Simulation summary

Crystal, Space group, Case, measured, Theory, Remark, Result
ordered Ge₀.₂₅Si₀.₇₅O₂, P4̄, "B at the Si position (B_Si) (site 1 of 2), 1 in every 6 substituted", -, TPSS, -, net magnetic moment of the simulation cell (spin only) 1 μ_B; highest spin magnetic moment among all atomic sites 0.379 μ_B
ZrAs2, Pnma, "(010) surface, 3.6 Å film", -, LDA, -, specific surface energy 1.26 J m-2
ordered In₀.₅Al₀.₅Te, P6̄m2, -, -, rSCAN, -, CBM effective mass 0.36 m_0
zinc-blende CdSe, F4̄3m, "(110) face, 6.5 Å thick film", "CdSe (hexagonal, P63mc): electron affinity = 4.95 eV", PBE+D3(BJ), -, electron affinity χ 4.06 eV
1T-Sc2CCl2, P-3m1, "sheet, 3 layers", -, LDA, -, cleaving energy 0.17 J m-2
Janus PtSeS, P3m1, -, -, PBE+D3(BJ), -, density of states within about 0.4 eV of the Fermi energy 0.183 states/eV per atom
Cr₃Fe, Fm3̄m, -, -, PBE, not the ground state; doubtful, "mixing enthalpy (reference states: Cr and Fe, both in space group Im3̄m) 113.8 meV/atom"
θ-Al₂O₃, -, "(100) face, 5.8 Å thick film", Al2O3 (phase not stated): electron affinity = 1.35 eV, HSE06@PBE, -, electron affinity χ 2.34 eV